Compound  Symmetry  Case  Method  Remark  Substitution energy E_sub [eV]
Mn11Si5  Pm-3m  As substituting for Si (site 1 of 3), 1 in 10  r²SCAN+rVV10  doubtful: the cells may be in different spin or electronic states, so their differences needn't come from the stated change  0.33
HgZnSeTe  P-4m2  Li substituting for Zn (next to 4 Se), 1 in 8  AM05  doubtful: it includes the strain energy of another functional's geometry  -0.65
ZnHgS2  No. 115  substitutional gallium impurity at the mercury site, substitution level 1/8  DFT-HSE06  doubtful: it includes the strain energy of another functional's geometry  -0.02
Si4CGe3  No. 25  substitutional tin impurity at the carbon site, substitution level 1/4  PET-OMAD-S (machine-learned potential)  -  -0.65
NiCo3Hf2Si4  No. 115  substitutional tantalum impurity at the hafnium site, substitution level 1/8  DFT-r2SCAN  doubtful: it includes the strain energy of another functional's geometry  1.39
Ti3SiO  No. 63  substitutional arsenic impurity at the silicon site, substitution level 1/6  r²SCAN+rVV10  -  -0.37
GaTi2N  No. 194  substitutional germanium impurity at the gallium site, substitution level 1/8  DFT-HSE06  -  0.03
AuLaS2  No. 58  substitutional chlorine impurity at the sulfur site, substitution level 1/16  DFT-HSE06  doubtful: it includes the strain energy of another functional's geometry  1.00
V2BaP2  No. 139  substitutional arsenic impurity at the phosphorus site, substitution level 1/10  DFT-PBEsol  -  0.50
Bi3SeS3  No. 11  substitutional chlorine impurity at the selenium site, substitution level 1/4  DFT-HSE06  doubtful: it includes the strain energy of another functional's geometry  0.04
RhLaSb2  No. 12  substitutional palladium impurity at the rhodium site, substitution level 1/8  DFT-PBEsol  -  -0.07
SnPd4Ca2Ge3  No. 21  substitutional gallium impurity at the germanium site (4-fold site), substitution level 1/9  PET-OMat-S (machine-learned potential)  -  -0.26